- niobium cobalt germanide (Nb5Co4Ge) in R3m: DFT (r2SCAN) formation energy -0.03 eV/atom
- Mg2Be(CN2)3 in Pc: r2SCAN+rVV10 net magnetic moment 0.00 μB/atom
- Sc2Be2C2S in R-3m: hybrid DFT (HSE06) calculated least direct gap 2.19 eV
- Rh7IrAl8 in R3m: DFT (r2SCAN) volume 13.7 Å³/atom
- magnesium zirconium oxide (Mg3ZrO5) in Pca2_1: DFT (r2SCAN) formation energy -3.18 eV/atom
- scandium copper silicide (ScCuSi) in P-62m: the RPA on formation and cohesion (on r2SCAN's orbitals) formation energy by the RPA -0.64 eV per atom, cohesive energy by the RPA 4.53 eV per atom
- Zn2AsI in I-42d: hybrid DFT (HSE06) calculated least direct gap 2.14 eV, density 4.93 g/cm³, energy above competing phases -3 meV/atom
- Ir2Sb3O6 in P2_1/c, without spin polarization: r2SCAN+rVV10 formation energy -1.05 eV/atom
- ZnYAsO in P4/nmm, light: lamp, lifetime: 1, gap: HSE06, bands: semilocal: a photovoltaic cell's simulation (drift-diffusion, with HSE06's gap and AMSET on r2SCAN's bands) cell efficiency under the lamp 4.6 %, open-circuit voltage under the lamp 0.64 V, short-circuit current per watt under the lamp 101 mA/W, fill factor under the lamp 71 %
- GaFe4MoTaGe in P4/mmm: DFT (r2SCAN) shear modulus 92 GPa, Young's modulus 234 GPa
- Mn2Pd6B in P4/mmm: DFT (r2SCAN) shear modulus 57 GPa, Young's modulus 153 GPa
- In3C2F in Pnma: DFT (r2SCAN) net magnetic moment 0.00 μB/atom
- Al2Ta2Zr2HfSi in Cmcm: DFT (r2SCAN) calculated band gap 0.00 eV
- Sr3NiO3(O2) in Pmm2: r2SCAN+U density 5.12 g/cm³, energy above competing phases 116 meV/atom
- manganese iron hafnium nitride (MnFeHfN3) in Cm: DFT (r2SCAN) density 7.72 g/cm³, energy above competing phases 45 meV/atom, cohesive energy 5.69 eV/atom
- Cr4O7 in P-1: r2SCAN+U volume 9.7 Å³/atom
- lanthanum chromium niobium oxide (LaCrNbO7) in P2_1/c, without spin polarization: r2SCAN+rVV10 formation energy -2.78 eV/atom
- cesium potassium barium antimonide (Cs3K7BaSb4) in R3m, (10-11)-oriented surface: DFT (r2SCAN) (remark: perhaps lowered by a distortion) surface energy 0.31 J/m2
- Hf2AgBO6 in P2_1/c: DFT (r2SCAN) net magnetic moment 0.00 μB/atom
- copper aluminum phosphide (Cu3AlP2) in Pmm2: r2SCAN+rVV10 net magnetic moment 0.00 μB/atom
- lithium manganese oxide (LiMn6O12) in P2/m: hybrid DFT (HSE06) volume 9.1 Å³/atom
- MnN2H4 in P4_2/nmc: hybrid DFT (HSE06) calculated band gap 3.20 eV
- LaMoGa in Cmcm: DFT (r2SCAN) formation energy -0.41 eV/atom
- ordered Mg0.5Hg0.5O in R-3m: r2SCAN+rVV10 density 8.12 g/cm³, cohesive energy 3.80 eV/atom